First-principles data

Formula; Case; Method; Remark; Thermochemical threshold energy at 0 K [eV]
OH⁻ formation via the gas-phase ion-pair process Pt(OH) + e → OH⁻ + Pt⁺ + e; -; CCSD(T)//ωB97X-D3(BJ); not checked against measurements; 10.15
gas-phase dissociative ionization e⁻ + GeMe3(NHMe) → GeMe2(NHMe) + CH3⁺ + 2 e⁻; -; B2GP-PLYP-D3(BJ)//ωB97X-D3(BJ); not checked against measurements; 13.03
the gas-phase dissociative ionization e⁻ + Si(O)HBr → SiOBr⁺ + H + 2 e⁻; -; B2GP-PLYP-D3(BJ)//ωB97X-D3(BJ); not checked against measurements; 12.40
gas-phase ion-pair formation e⁻ + SeMe(CF3) → Se(CF3)⁻ + CH3⁺ + e⁻; -; ωB97M-V//ωB97X-D3(BJ); not checked against measurements; 9.63
gas-phase dissociative attachment (e + TaF(OH) → OH + TaF⁻); -; B2GP-PLYP-D3(BJ)//ωB97X-D3(BJ); "not checked against measurements; a ground state's spin is unsure"; 5.02
gas-phase dissociative electron attachment e⁻ + GeMe3Cl → GeMe2Cl + CH3⁻; -; ωB97M-V//ωB97X-D3(BJ); not checked against measurements; 3.35
the gas-phase dissociative ionization e⁻ + TaI2 → TaI⁺ + I + 2 e⁻; -; ωB97M-V//ωB97X-D3(BJ); "not checked against measurements; includes a large, rough spin-orbit shift; a ground state's spin is unsure"; 10.80
gas-phase dissociative electron attachment e⁻ + CF3COMe → CF3CO⁻ + CH3; parent molecule: 1,1,1-trifluoroacetone; CCSD(T)//ωB97X-D3(BJ); not checked against measurements; 2.22